1. L12 TiRh₃: r2SCAN, from the Fermi surface ⟨ħω_p⟩ 6.09 eV
2. Sc₂GaSi (P2₁/m): r2SCAN, from the Fermi surface ⟨ħω_p⟩ 3.58 eV
3. Y₄RuCd (F-43m): r2SCAN, from the Fermi surface ⟨ħω_p⟩ 0.98 eV
4. rock salt VC: r2SCAN, from the Fermi surface ⟨ħω_p⟩ 6.31 eV
5. YHf₃N₄ (Cmmm): r2SCAN, from the Fermi surface ⟨ħω_p⟩ 7.18 eV
6. SrAl₃ (P6₃/mmc): r2SCAN, from the Fermi surface ⟨ħω_p⟩ 3.99 eV
7. SbTe₂Se₆ (C2/m): r2SCAN+rVV10, from the Fermi surface ⟨ħω_p⟩ 1.99 eV
8. YZrN₂ (R-3m): r2SCAN, from the Fermi surface ⟨ħω_p⟩ 6.07 eV
9. MgZr5N6 (C2/m): r2SCAN+rVV10, from the Fermi surface ⟨ħω_p⟩ 5.59 eV
10. TaTe₅ (Cmcm): r2SCAN, from the Fermi surface ⟨ħω_p⟩ 3.58 eV
11. CaTi₂O₄ (Cmcm): r2SCAN+rVV10, from the Fermi surface ⟨ħω_p⟩ 2.03 eV
12. VMo₃ (Fm-3m): r2SCAN, from the Fermi surface ⟨ħω_p⟩ 7.31 eV
13. Y₂AsS (R-3m): r2SCAN, from the Fermi surface ⟨ħω_p⟩ 4.99 eV
14. WGe₂ (I4/mmm): r2SCAN, from the Fermi surface ⟨ħω_p⟩ 2.91 eV
15. La₄Sb₃S (R-3m): r2SCAN+rVV10, from the Fermi surface ⟨ħω_p⟩ 2.57 eV
16. Ti₂Nb₃ (I4/mmm): r2SCAN, from the Fermi surface ⟨ħω_p⟩ 4.45 eV
17. Sc3Si2 (P4/mbm): r2SCAN+rVV10, from the Fermi surface ⟨ħω_p⟩ 2.56 eV
18. Pt₂B (P6₃/mmc): r2SCAN, from the Fermi surface ⟨ħω_p⟩ 6.01 eV
19. Co2In3 (C2/m): r2SCAN, from the Fermi surface ⟨ħω_p⟩ 2.73 eV
20. Pd₅InP (P4/mmm): r2SCAN, from the Fermi surface ⟨ħω_p⟩ 3.39 eV
21. MoCu₄Si₃ (P4/mmm): r2SCAN, from the Fermi surface ⟨ħω_p⟩ 4.74 eV
22. Ru₃Si (P4/mmm): r2SCAN, from the Fermi surface ⟨ħω_p⟩ 5.86 eV
23. ZrCu₃ (Pmmn): r2SCAN, from the Fermi surface ⟨ħω_p⟩ 4.11 eV
24. Sc₃SnN (Pm-3m): r2SCAN, from the Fermi surface ⟨ħω_p⟩ 3.71 eV
25. AcNiZn2 (Cmcm): r2SCAN, from the Fermi surface ⟨ħω_p⟩ 4.10 eV
26. CuIn4 (Im-3m): r2SCAN+rVV10, from the Fermi surface ⟨ħω_p⟩ 8.19 eV
27. TaGa (Cmcm): r2SCAN, from the Fermi surface ⟨ħω_p⟩ 3.37 eV
28. antiperovskite Sc3InN (Pm-3m): r2SCAN, from the Fermi surface ⟨ħω_p⟩ 2.96 eV
29. BiIn₂Te₃ (Immm): r2SCAN+rVV10, from the Fermi surface ⟨ħω_p⟩ 4.30 eV
30. Ca₅Al₂Bi₆ (Pbam): r2SCAN+rVV10, from the Fermi surface ⟨ħω_p⟩ 1.77 eV
31. Ti₄Re₃Ni (P4/mmm): r2SCAN, from the Fermi surface ⟨ħω_p⟩ 4.60 eV
32. Ti₅Si₃N (P6₃/mcm): r2SCAN, from the Fermi surface ⟨ħω_p⟩ 2.57 eV